ordered Sn0.1Ge0.3Si0.6 in Imm2, neutral O at an interstitial site (O_i), relative to the pure elements, supercell of 30 atoms
functional: PBEsol
ΔE_f: -3.0 eV

InGa5P6 in Pmm2, neutral P vacancy defect (Vac_P) (site 2 of 4), relative to the pure elements, supercell of 24 atoms
functional: WC
remark: doubtful: it includes the strain energy of another functional's geometry
ΔE_f: 3.1 eV

Ti2HfNb2C5 in R3m, neutral Hf vacancy defect (Vac_Hf), relative to the pure elements, supercell of 40 atoms
functional: r2SCAN+SOC
remark: doubtful: the cell's symmetry or starting geometry may have kept it from a lower structure
ΔE_f: 7.7 eV

Ca2Cu3InGa4 in P-4m2, neutral In-on-Ca antisite (In_Ca), relative to the pure elements, supercell of 30 atoms
functional: PBEsol
ΔE_f: 2.3 eV

Ti5O in C2/c, neutral Ti vacancy defect (Vac_Ti) (site 2 of 3), in the titanium-rich limit, using a cell of 36 atoms
functional: optB88-vdW
remark: doubtful: it includes the strain energy of another functional's geometry
ΔE_f: 2.5 eV

K3CuC4N4 in R3c, neutral Li interstitial, 24-atom cell, from the pure elements
functional: HSE06
ΔE_f: 1.0 eV

In4NP3 in Pmm2, neutral N vacancy, 32-atom cell, from the pure elements
functional: SevenNet-0 (machine-learned potential)
ΔE_f: -0.2 eV

In5Ga2P3Sb4 in Cm, neutral In interstitial, 42-atom cell, from the pure elements
functional: PBEsol
ΔE_f: 0.9 eV

ordered PbS0.2Se0.6Te0.2 in Cm, neutral Pb-on-Se antisite (Pb_Se) (site 3 of 3), relative to the pure elements, supercell of 30 atoms
functional: PBEsol
remark: doubtful
ΔE_f: 2.9 eV

MgLaRu in P31m, neutral La vacancy defect (Vac_La), relative to the pure elements, supercell of 27 atoms
functional: PBEsol
ΔE_f: 3.7 eV

Nb6CP2 in C2/m, neutral Nb vacancy defect (Vac_Nb) (3-fold site), relative to the pure elements, supercell of 27 atoms
functional: HSE06
remark: doubtful: it includes the strain energy of another functional's geometry
ΔE_f: 3.6 eV

Ti3PtSi4 in Pm, neutral Pt vacancy, 32-atom cell, from the pure elements
functional: vdW-DF
remark: doubtful: it includes the strain energy of another functional's geometry
ΔE_f: 0.8 eV

MgZrPdCu in F-43m, neutral Mg-on-Pd antisite, 32-atom cell, from the pure elements
functional: r2SCAN+SOC
remark: doubtful: it includes the strain energy of another functional's geometry
ΔE_f: 1.8 eV

BaAu4In6 in P-6m2, neutral H interstitial, 33-atom cell, from the pure elements
functional: r2SCAN+D3(BJ)-ATM+SOC
remark: doubtful: it includes the strain energy of another functional's geometry
ΔE_f: 0.5 eV

Ca2MnPd9 in P4/mmm, neutral Ca-on-Pd antisite (Ca_Pd) (site 2 of 4), relative to the pure elements, supercell of 24 atoms
functional: r2SCAN
ΔE_f: -0.3 eV

CsZnAs in P-6m2, neutral As interstitial, 36-atom cell, from the pure elements
functional: MACE-MPA-0 (machine-learned potential)
ΔE_f: 0.9 eV